| formula | symmetry | system | functional | result | experimental value |
|---|---|---|---|---|---|
| ordered In₀.₃₇₅Al₀.₆₂₅P | Cm | substitutional germanium on the aluminum site (Ge_Al) (site 4 of 5), 1 in 10 | DFT-PBEsol | lattice constant a 25.96 Å; lattice constant b 3.995 Å; lattice constant c 6.861 Å; mean distance from the doped site to its 4 nearest neighbours 2.401 Å; change in volume per atom 0.032 % | - |
| Al1 Mo3 | Immm | - | DFT-PBE | lattice constant a 3.186 Å; lattice constant b 4.420 Å; lattice constant c 8.836 Å; density 8.403 g/cm³; mean distance to the nearest neighbour 2.666 Å; shortest distance between two atoms 2.647 Å | Al1 Mo3 (Pm-3n): density 8.619 g/cm³ (X-ray) |